PBEsol predicts that diiron triselenide in R3̄, #148 (FM) has a lattice parameter a of 6.066 Å, a c lattice constant of 15.12 Å, a density ρ of 7.211 g/cm³ and a mean NN distance of 2.358 Å.